DFT results

| compound | system | theory | remark | result |
|---|---|---|---|---|
| (101)-oriented alpha-cristobalite SiO2 with 4.9 Q3 Si-OH surface sites per nm² | band of the Si-O stretch of OH bonded to Si (mixed with the motion of the slab's own bonds; the higher in wavenumber of 2 such; one mode per cell) at the reacting site after the step O-Ru(C5H5)* + H2O → O-Ru(OH)* + CpH (earlier: RuCp2 binds at O-H and loses Cp as CpH), lateral cell size 1.6 nm² | rev-vdW-DF2 | not checked against measurements; the product may have lower forms | IR intensity per cell with the field normal to the surface 69 km/mol |
| otherwise H-covered Si(110) | band of the bend of GeH bonded to Ge and two Si (2 modes per cell) at the reacting site before the step CH3* + H* → CH4(g) (at two bonded surface atoms (Ge-CH3 and Ge-H)), 1.3 nm² cell | PBEsol | not checked against measurements | IR intensity per cell with the field normal to the surface 1.1 km/mol |
| OH-terminated amorphous InGaZnO4 (6.9 OH nm⁻²) | band of the Ga-O stretch of O bonded to Ga and Si (mixed with the Si-O stretch of O bonded to Ga and Si; 2 modes per cell) at the reacting site after the step O-H* + O-SiH2(NEt2)* → (O)2SiH2* + HNEt2 (earlier: SiH2(NEt2)2 binds at O-H and loses NEt2 as HNEt2), lateral cell size 1.2 nm² | PBEsol | not checked against measurements; one small patch, and a learned potential made the glass; the product may have lower forms; rough, from few k-points | in-plane infrared intensity Ix + Iy per cell 73 km/mol |